Calculated properties

r²SCAN+rVV10 run on F-Si(100) surface (2×1, 1 F on each dimer atom), etch step (*Si)2(*SiF)SiF + HF(g) → (*Si)(*SiF)SiF2 + *SiH (HF breaking the Si-Si back bond; doped with As; As in place of a subsurface Si, two bonds from the site), 1.18 nm² slab model (remark: a state is metallic, and so sensitive to the k-mesh; its k-points omit Γ, so the gap may be too wide) finished: calculated gap of the thin slab with its surface states (before the step) = 0.00 eV, calculated gap of the thin slab with its surface states (at the transition state) = 0.00 eV
r²SCAN+rVV10 run on β-Si3N4(0001) with a mixed termination of 6.0 NH2 nm⁻² and 6.0 NH nm⁻², etch step (*N)2(*NH)SiBr + HF(g) → (*N)2(*NH)SiF + HBr(g) (HF replacing Br), 1.50 nm² slab model finished: calculated gap of the thin slab with its surface states (before the step) = 3.93 eV, calculated gap of the thin slab with its surface states (at the transition state) = 2.83 eV, calculated gap of the thin slab with its surface states (after the step, with any gaseous product gone) = 3.85 eV
HSE06-D3(BJ)//r²SCAN+rVV10 run on single-silanol-terminated (101) surface of α-cristobalite SiO2 with a hydroxyl density of 4.9 nm⁻², etch step (*O)2TiF2 + HF(g) → (*O)TiF3 + *OH (HF breaking the Ti-O back bond; once the site has reacted with 1 HF; Ti in place of the reacting Si atom; the site also has a dative bond to *OH), 1.63 nm² slab model finished: calculated gap of the thin slab with its surface states (before the step) = 6.01 eV, highest occupied level of the slab (before the step, relative to vacuum) = -9.24 eV, lowest unoccupied level of the slab (before the step, relative to vacuum) = -3.23 eV, calculated gap of the thin slab with its surface states (with the products adsorbed) = 5.18 eV
HSE06-D3(BJ)//r²SCAN+rVV10 run on H-terminated Ge(110) (one H per surface Ge atom), etch step (*Ge)(*GeH)2GeH + H2O(g) → (*GeH)2GeH(OH) + *GeH (H2O breaking the Ge-Ge back bond), 1.36 nm² slab model (remark: its k-points omit Γ, so the gap may be too wide; the saddle covers only a later part of the step) finished: calculated gap of the thin slab with its surface states (at the transition state) = 2.23 eV